Formula & Symmetry & Case & Functional & Result \\
\hline
rhombohedral NaSr$_2$CsCl$_6$ & #146 & fixed NaSr$_2$TlCl$_6$ cell & DFT (r2SCAN) & average distance from each atom to its closest neighbor 2.887 Å; mean Cs-site bond distance (CN = 6) 3.531 Å \\
AlGaSb2O8 & P2 & +1% biaxial strain in the (001) plane, other dimensions held & DFT (r2SCAN) & average distance from each atom to its closest neighbor 1.944 Å; minimum distance from O to its nearest neighbors 1.901 Å; longest O bond length in the first coordination shell 2.081 Å \\
monoclinic Nb$_5$Hf & #12 & fixed Nb$_5$V cell & DFT (r2SCAN) & average distance from each atom to its closest neighbor 2.780 Å; mean Hf-site bond distance (CN = 8) 2.876 Å \\
trigonal ZrSnPtS$_6$ & #156 & applied [1-100]–[0001] shear of +2.25% & r2SCAN+D3(BJ) & average distance from each atom to its closest neighbor 2.503 Å; minimum distance from Pt to its nearest neighbors 2.403 Å; longest Pt bond length in the first coordination shell 2.405 Å \\
Ta$_{2}$WCO$_{2}$ & #38 & on the lattice of Ta2WCN2 & DFT (r2SCAN) & average distance from each atom to its closest neighbor 2.170 Å; mean O-site bond distance (CN = 6) 2.246 Å \\
MgLaCu2 & Fm-3m & +3.6% biaxial strain in the (111) plane, other dimensions held & DFT (r2SCAN) & average distance from each atom to its closest neighbor 2.848 Å; minimum distance from Mg to its nearest neighbors 2.792 Å; longest Mg bond length in the first coordination shell 3.138 Å \\
AgTi4 & I4/mmm & +1.5% shear strain between [100] and [001] & DFT (r2SCAN) & average distance from each atom to its closest neighbor 2.839 Å; minimum distance from Ti to its nearest neighbors 2.824 Å; longest Ti bond length in the first coordination shell 2.966 Å \\
cubic MgHfRuAu & #216 & fixed MgHfRuRh cell & DFT (r2SCAN) & average distance from each atom to its closest neighbor 2.738 Å; mean Au-site bond distance (CN = 8) 2.738 Å \\
rhombohedral NaInS$_2$ & #166 & fixed NaInSe$_2$ cell & DFT (PBEsol) & average distance from each atom to its closest neighbor 2.798 Å; mean S-site bond distance (CN = 6) 2.890 Å \\
orthorhombic TiCuB & #63 & -2.25% biaxial strain parallel to (001), zero out-of-plane strain & DFT (r2SCAN) & average distance from each atom to its closest neighbor 2.084 Å; minimum distance from B to its nearest neighbors 1.748 Å; longest B bond length in the first coordination shell 1.748 Å \\
monoclinic TaMo$_5$ & #10 & +2% [100] uniaxial strain, lateral dimensions fixed & DFT (r2SCAN) & average distance from each atom to its closest neighbor 2.739 Å; minimum distance from Ta to its nearest neighbors 2.758 Å; longest Ta bond length in the first coordination shell 2.795 Å \\
Ge2SeTe & R3m & +3% uniaxial strain along [1-100], other dimensions held & r2SCAN+rVV10 & average distance from each atom to its closest neighbor 2.686 Å; minimum distance from Ge to its nearest neighbors 2.609 Å; longest Ge bond length in the first coordination shell 2.794 Å \\
Al5P2AsSb2 & R3m & on the lattice of Ga5P2AsSb2 & DFT (r2SCAN) & average distance from each atom to its closest neighbor 2.456 Å; mean Al-site bond distance (CN = 4) 2.504 Å \\
open-framework Si (Si24) & Cmcm & +2.25% shear strain between [010] and [001] & hybrid DFT (HSE06) & average distance from each atom to its closest neighbor 2.340 Å; minimum distance from Si to its nearest neighbors 2.333 Å; longest Si bond length in the first coordination shell 2.384 Å \\
cubic SnO$_2$ & #205 & fixed PbO$_2$ cell & DFT (r2SCAN) & average distance from each atom to its closest neighbor 2.195 Å; mean Sn-site bond distance (CN = 6) 2.195 Å \\
rhombohedral Al$_6$Si$_5$ & #167 & fixed Al$_6$Ge$_5$ cell & DFT (r2SCAN) & average distance from each atom to its closest neighbor 2.500 Å; d$_{avg}$ (Si site to first-shell neighbours) 2.564 Å \\
Ni2Ga2Sn & P-3m1 & -4.5% biaxial strain in the (0001) plane, other dimensions held & DFT (r2SCAN) & average distance from each atom to its closest neighbor 2.357 Å; minimum distance from Ni to its nearest neighbors 2.330 Å; longest Ni bond length in the first coordination shell 2.796 Å \\
In3AlAs4 & P3m1 & +1.5% biaxial strain in the (0001) plane, other dimensions held & hybrid DFT (HSE06) & average distance from each atom to its closest neighbor 2.595 Å; minimum distance from As to its nearest neighbors 2.479 Å; longest As bond length in the first coordination shell 2.672 Å \\
rhombohedral SrCu$_4$P$_2$ & #166 & fixed BaCu$_4$P$_2$ cell & DFT (r2SCAN) & average distance from each atom to its closest neighbor 2.486 Å; mean Sr-site bond distance (CN = 14) 3.348 Å \\
η-AuSn$_4$ & #68 & +1.6% [001] uniaxial strain, lateral dimensions fixed & DFT (r2SCAN) & average distance from each atom to its closest neighbor 2.897 Å; minimum distance from Au to its nearest neighbors 2.897 Å; longest Au bond length in the first coordination shell 2.920 Å \\
monoclinic HfZrS$_4$ & #10 & -2.4% biaxial strain parallel to (001), zero out-of-plane strain & r2SCAN+D3(BJ) & average distance from each atom to its closest neighbor 2.527 Å; minimum distance from S to its nearest neighbors 2.519 Å; longest S bond length in the first coordination shell 2.561 Å \\
orthorhombic HgMgSe$_2$ & #26 & +3.6% biaxial strain parallel to (001), zero out-of-plane strain & hybrid DFT (HSE06) & average distance from each atom to its closest neighbor 2.658 Å; minimum distance from Hg to its nearest neighbors 2.717 Å; longest Hg bond length in the first coordination shell 2.736 Å \\
monoclinic Sc$_2$AlN$_3$ & #12 & applied [010]–[100] shear of +1.5% & hybrid DFT (HSE06) & average distance from each atom to its closest neighbor 2.106 Å; minimum distance from Al to its nearest neighbors 2.062 Å; longest Al bond length in the first coordination shell 2.220 Å \\
trigonal Ta$_2$ZrV$_2$N$_5$ & #156 & fixed Ta$_2$NbV$_2$N$_5$ cell & DFT (r2SCAN) & average distance from each atom to its closest neighbor 2.133 Å; mean Zr-site bond distance (CN = 6) 2.272 Å \\